Computed values

crystal & space group & system & theory & remark & result \\
\hline
tetragonal Hg$_5$Se$_2$Te$_3$ & I$\bar{4}$m2 & (100) surface plane, slab thickness = 6.8 Å & DFT (r2SCAN) & - & ionisation energy 5.16 eV \\
alpha-quartz GeO$_2$ & - & (10$\bar{1}$1) surface plane, slab thickness = 10.3 Å & DFT (r2SCAN) & - & EA 6.43 eV \\
hexagonal Sc$_8$Te & P$\bar{6}$2m & (10$\bar{1}$0) surface plane, slab thickness = 14.5 Å & DFT-LDA & - & mean density of states in a window of roughly ±0.2 eV centred on E$_F$ 1.495 states/eV per atom \\
monoclinic MnPd$_4$Pt & C2/m & - & PBEsol+SOC & not the ground state & magnetic moment 0.79 μB per atom \\
AsS$_2$ & - & sheet & vdW-DF-C09 & - & EA 3.77 eV \\
monoclinic Ba$_2$GaSnAs & P2$_1$/m & (100) surface plane, slab thickness = 15.0 Å & HSE12s+SOC & - & ionisation energy 3.03 eV \\
monoclinic Sr$_3$Pd$_2$Ge$_4$ & C2/m & (001) surface plane, slab thickness = 17.5 Å & DFT (PBEsol) & - & workfunction 3.49 eV \\
monoclinic Ca$_2$Rh$_2$Sb & C2/c & (100) surface plane, slab thickness = 14.4 Å & DFT (r2SCAN) & - & mean NN distance 2.744 angstrom; film thickness (nucleus to nucleus) 12.63 angstrom; separation of the closest pair of atoms 2.553 angstrom \\